DFT (r2SCAN) predicts that the 8 non-hydroxyl O atoms (those within 4 Å of the defect) at interstitial H (charge -1; as a hydroxyl; nearest metals In at 2.5 Å, In at 2.5 Å, In at 2.6 Å, Zn at 2.9 Å and Ga at 3.1 Å) in InGaZnO4 (amorphous) (remark: not checked against measurements; a learned potential made the glass; metals trap two of the electrons, and in HSE06 such forms are almost never as stable as charge +1; includes a lasting rearrangement of the glass; without the cell's charged background, about 0.2 eV higher per unit of positive charge) has an average initial-state O 1s core-level binding energy shift relative to the same atoms in the defect-free structure of -0.10 eV.